Computed values

formula	symmetry	theory	calculated band gap volume deformation potential [eV]	band gap pressure coefficient [meV per GPa]	calculated dE_g^dir/d ln V [eV]
LiAl3O(BO4)(BO3)	P21/m	r²SCAN	-9.41	59.3	-9.41